Calculated properties

An Al atom (bonded to 6 O at 1.88 to 2.20 Å; 0.6 Å into the amorphous Al2O3 from the interface) in a stack of non-crystalline Al2O3 layer over a non-crystalline InGaZnO4 underlayer was studied in PBEsol ΔSCF on HSE06 geometries (remark: atoms' shifts narrowly missed their lab check; one small model of the interface; the frozen core made Al's shifts 12% off in test molecules), where its Al 2p XPS peak shift towards higher binding energy from the average position inside the amorphous Al2O3 equals 0.40 eV, its initial-state shift ΔEB of the Al 2p level relative to its mean in the interior of the amorphous Al2O3 equals 0.62 eV and its final-state (relaxation) component of the Al 2p chemical shift referenced to the mean peak position inside the amorphous Al2O3 equals -0.22 eV.
Within HSE06 ΔSCF on r²SCAN geometries, the gallium–oxygen complex (Ga_{Al}–O_{i}) in sapphire (Al2O3) (charge 0, atom: Al with 7 O at 1.84 to 2.28 Å, 1.8 Å from the defect) (remark: such values missed their lab check, which had only other elements) is found to have a change in aluminum 2p binding energy from its perfect-crystal value of 0.18 eV.
Germanium on the aluminum site (GeAl) in 2H-AlN (charge +1, atom: Al with 4 N at 1.87 to 1.92 Å, 3.1 Å from the defect) was studied in r²SCAN ΔSCF (remark: such values missed their lab check, which had only other elements), where its change in aluminum 2p binding energy from its perfect-crystal value equals 0.57 eV, its initial-state contribution to the Al 2p core-level shift relative to the perfect crystal equals 0.57 eV and its core-hole screening component of the aluminum 2p XPS chemical shift vs. the defect-free crystal equals 0.00 eV.
An Al atom (bonded to 4 O at 1.75 to 1.80 Å; 2.4 Å from the defect's centre; 4.2 Å into the amorphous Al2O3 from the interface) at an O vacancy (charge +2; 4.4 Å into the amorphous Al2O3 from the interface) in a stack of non-crystalline Al2O3 layer over a non-crystalline SiO2 underlayer was studied in PBEsol ΔSCF on HSE06 geometries (remark: atoms' shifts narrowly missed their lab check; one small model of the interface; includes a wider rearrangement of the stack; the frozen core made Al's shifts 12% off in test molecules; not converged with the cell's size), where its ΔEB(Al 2p) referenced to the average line position inside the a-Al2O3 layer without the defect equals 1.41 eV and its Al 2p core-level shift in the initial-state approximation, relative to the average for atoms inside the amorphous Al2O3 in the absence of the defect equals 1.45 eV.